* NaTlPb2Cl8 (P2/m): r2SCAN+rVV10 energy above hull 50 meV/atom, cohesive energy 3.04 eV/atom, density 4.43 g/cm³, formation energy with spin-orbit coupling -1.293 eV/atom
* AuCoSe2 (P63/mmc): r2SCAN colour CIELAB (L*) 71, colour CIELAB (a*) -1, colour CIELAB (b*) 4, colour CIELAB (C*) 4